{"formula": "ZnNa2", "sg": "I4/mcm, #140", "case": "(101) slab, 4.5 Å thick film", "xc": "r²SCAN", "density of states within about 0.2 eV of the Fermi level [states/eV per atom]": 0.428}
{"formula": "MnCoPrSi2", "sg": "I-4m2, #119", "xc": "PBEsol", "density of states within about 0.2 eV of the Fermi level [states/eV per atom]": 1.986, "spin polarisation near the Fermi level [%]": -28.26, "largest spin moment on one atom [μB]": 0.577}
{"formula": "NaTl-type LiZn", "sg": "Fd-3m", "case": "(111) surface, 14.0 Å film", "xc": "PBEsol", "density of states within about 0.2 eV of the Fermi level [states/eV per atom]": 0.402}
{"formula": "ScLaSb", "sg": "I4/mmm, #139", "case": "(100) slab, 9.0 Å thick film", "xc": "PBEsol", "density of states within about 0.2 eV of the Fermi level [states/eV per atom]": 1.523}
{"formula": "GaInPSb", "sg": "P3m1, #156", "xc": "PBE", "density of states within about 0.2 eV of the Fermi level [states/eV per atom]": 0.168, "mean Fermi velocity [10⁵ m/s]": 3.424}
{"formula": "SnNi2Sc2", "sg": "P4/mbm, #127", "xc": "PBE", "density of states within about 0.2 eV of the Fermi level [states/eV per atom]": 0.657}
{"formula": "Sn2Au", "sg": "Fm-3m, #225", "case": "(111) slab, 11.5 Å thick film", "xc": "LDA", "remark": "doubtful", "density of states within about 0.2 eV of the Fermi level [states/eV per atom]": 0.415}
{"formula": "lead monotelluride", "case": "thin (001)-oriented layer, t ≈ 10 Å, outermost Pb atoms replaced with Cd", "xc": "revPBE", "remark": "doubtful", "density of states within about 0.2 eV of the Fermi level [states/eV per atom]": 0.425}
{"formula": "GaInPt", "sg": "F-43m, #216", "case": "(110) slab, 10.9 Å thick film", "xc": "PBE", "density of states within about 0.2 eV of the Fermi level [states/eV per atom]": 0.448}
{"formula": "FeMnGe2", "sg": "P2_1, #4", "case": "(001) slab, 9.4 Å thick film", "xc": "PBE", "density of states within about 0.2 eV of the Fermi level [states/eV per atom]": 0.652, "spin polarisation near the Fermi level [%]": -34.79, "largest spin moment on one atom [μB]": 2.430}
{"formula": "Ru", "case": "(10-10) film, about 12 Å thick, with Cu for the outermost Ru", "xc": "r²SCAN", "density of states within about 0.2 eV of the Fermi level [states/eV per atom]": 0.986}
{"formula": "ruthenium monoaluminide", "case": "thin (110)-oriented layer, ca. 11 Å thick", "xc": "r2SCAN+SOC", "density of states within about 0.2 eV of the Fermi level [states/eV per atom]": 0.944}